{"formula": "clean Mo(110) surface versus an a-SiO2 surface with 4.1 OH groups per nm²", "case": "initial uptake of dicarbonyl(methylcyclopentadienyl)(nitrosyl)molybdenum after the inhibitor acetylacetone (enol) (100 Pa; a layer with a one-molecule gap in each cell wherever it stays), precursor at 10 Pa", "xc": "transition-state theory on optB88-vdW//r2SCAN+rVV10 (no better than guessing on published processes)", "remark": "r2SCAN+rVV10 missed its lab check on sticking probabilities; first steps on ideal surfaces, not a film's selectivity; one patch of a glass that a learned potential made; the limits are for a further step that takes 1 s or no time; the slab has a lower form; this approach missed its lab check on selectivity; uptake on Mo(110) may be too high", "lower limit of log10 of the uptake rate on Mo(110) over that on SiO2 (150 °C)": 0.0, "upper limit of log10 of the uptake rate on Mo(110) over that on SiO2 (150 °C)": 11.1}